First-principles data

a-InGaZnO₄ (cooling rate 270 K/ps), O atom (bonded to 1 In, 2 Ga and 1 Zn; to 1 In, 1 Ga and 1 Zn without the defect; 2.36 Å from the defect) at an O vacancy holding two H (charge +2; as one H on metal and a hydroxyl; the missing O was bonded to 2 In, 1 Ga and 1 Zn; nearest metals Ga at 1.7 Å, Zn at 2.2 Å, In at 2.3 Å, In at 2.3 Å and In at 3.7 Å) by LAK on r2SCAN geometries (remark: such values missed their lab check; a learned potential made the glass; the sign means little, as η is near 1) => oxygen-17 quadrupolar coupling C_Q 1.19 MHz